According to PBEsol, CaLaCo4As4(101) surface in P4/mmm (thickness t = 7.4 Å) has a magnetic moment of 0.00 μB/atom.

At the r2SCAN level, Fr3KBrCl3 in Amm2 (remark: doubtful) shows a hole mass (harmonic mean over directions) of 1.656 m_e.

At the PBEsol level, Ba4ZnCd3O4S4 in Cm shows a mean distance from Cd to its nearest neighbour of 2.124 Å and a mean distance from Zn to its nearest neighbour of 1.885 Å.

At the r2SCAN level, LiAg3Cd2Ge2Se6Te2 in P1 shows a calculated band gap of 0.36 eV.

According to r2SCAN, Si-site Co (site 2 of 2) in YSi3 in I4/mmm (1/24 substitution) has a density of states within about 0.4 eV of the Fermi level of 0.342 states/eV per atom.

According to r2SCAN, Mn7As2P2 in Amm2 has a magnetic moment of 1.82 μB/atom.

According to vdW-DF3-opt2, Y3RhPd2InSn2(110) surface in Amm2 (thickness t = 7.1 Å) (remark: doubtful: it includes the strain energy of another functional's geometry) has a surface energy of 1.50 J/m2.

At the r2SCAN level, the (100) surface of Cd2Zn3Se5 in I-4m2 (8.2 Å film) shows an electron affinity of 3.93 eV.

At the HSE06+D3 level, an ultrathin sheet of C2N2H5Cl in Cmc21 (layer number N = 1) (remark: doubtful) shows an electron affinity of 1.82 eV.

According to r2SCAN, the (100) surface of Ca4FeO5 in I4/m (14.7 Å film) has a calculated band gap of 0.74 eV.

At the r2SCAN level, Ba2Pt(11-20) surface in R-3m (thickness t = 9.0 Å) shows a surface energy of 0.52 J/m2.

At the AM05 level, Al-site Sn in La2PtAl in R3m (1/8 substitution) shows a density of states within about 0.4 eV of the Fermi level of 0.779 states/eV per atom.